Zr6ZnGa in Fm-3m
functional: r²SCAN
shear modulus: 52 GPa
Young's modulus: 133 GPa

NaBaGe in Cmcm
functional: LDA
shear modulus: 14 GPa
Young's modulus: 34 GPa

YMnIr in Pnma
functional: r2SCAN+rVV10
shear modulus: 46 GPa
Young's modulus: 121 GPa

Ho2AuZn16 in R3m
functional: r²SCAN
shear modulus: 56 GPa
Young's modulus: 141 GPa

BiAs in R3m
functional: r2SCAN+D4
shear modulus: 25 GPa
Young's modulus: 63 GPa

CsLiTeO4 in I-4
functional: r²SCAN
shear modulus: 10 GPa
Young's modulus: 27 GPa

Y2CuSb4 in P-4m2
functional: r²SCAN
shear modulus: 37 GPa
Young's modulus: 94 GPa

Sr2MnSn2O8 in C2/m
functional: r2SCAN+U
shear modulus: 50 GPa
Young's modulus: 131 GPa

Ge2Sb2S5 in P-3m1
functional: r²SCAN
shear modulus: 12 GPa
Young's modulus: 31 GPa

Na2O2·8H2O in C2/c
functional: r²SCAN
shear modulus: 12 GPa
Young's modulus: 31 GPa

HfCo3B2 in P6/mmm
functional: r2SCAN+rVV10
shear modulus: 179 GPa
Young's modulus: 443 GPa

ZnBeO2 in I-42d
functional: r²SCAN
shear modulus: 89 GPa
Young's modulus: 229 GPa

AgHg2InS4 in Cm
functional: r²SCAN
shear modulus: 14 GPa
Young's modulus: 39 GPa

Bi4Mn3ScO12 in C2
functional: r²SCAN
shear modulus: 59 GPa
Young's modulus: 148 GPa

Co3H in P6_3/mmc
functional: r²SCAN
shear modulus: 117 GPa
Young's modulus: 299 GPa

MgPt2 in I4_1/amd
functional: r²SCAN
shear modulus: 75 GPa
Young's modulus: 196 GPa

Li5ScO4 in Pbca
functional: r²SCAN
shear modulus: 45 GPa
Young's modulus: 111 GPa

Y3InTe2 in Immm
functional: r2SCAN+rVV10
shear modulus: 34 GPa
Young's modulus: 85 GPa

NiAs-type PtSb
functional: r²SCAN
shear modulus: 34 GPa
Young's modulus: 95 GPa

Zn8Te7Se in F-43m
functional: r2SCAN+rVV10
shear modulus: 26 GPa
Young's modulus: 66 GPa

ZrBi in Fm-3m
functional: r2SCAN+rVV10
shear modulus: 36 GPa
Young's modulus: 95 GPa

AcMg3Zn2 in P6/mmm
functional: r²SCAN
shear modulus: 29 GPa
Young's modulus: 72 GPa

MnAl2 in P4/mmm
functional: r²SCAN
shear modulus: 74 GPa
Young's modulus: 174 GPa

SrRh3Ga2 in P6/mmm
functional: r²SCAN
shear modulus: 66 GPa
Young's modulus: 170 GPa

ZrNiGa in P-62m
functional: r²SCAN
shear modulus: 84 GPa
Young's modulus: 213 GPa

LiSmO2 in P2_1/c
functional: r²SCAN
shear modulus: 68 GPa
Young's modulus: 172 GPa

Mg7CrTa16O48 in Fmmm
functional: PBEsol
shear modulus: 94 GPa
Young's modulus: 241 GPa

Nb3Cr3C in Fd-3m
functional: PBEsol
shear modulus: 134 GPa
Young's modulus: 342 GPa

Bi8CoSi7O28 in P1
functional: r²SCAN
shear modulus: 32 GPa
Young's modulus: 82 GPa

BaMo6Te3S3 in P-6
functional: r2SCAN+rVV10
shear modulus: 29 GPa
Young's modulus: 73 GPa

MnP-type CrP in Pnma
functional: PBEsol
shear modulus: 150 GPa
Young's modulus: 367 GPa

half-Heusler ZrRhSb
functional: r²SCAN
shear modulus: 69 GPa
Young's modulus: 180 GPa